First-principles data

mBEEF gives tetragonal AgCaSi$_{2}$Zn in I$\bar{4}$m2 a D(E) averaged from about 0.2 eV below to about 0.2 eV above E$_{F}$ of 0.190 states/eV per atom.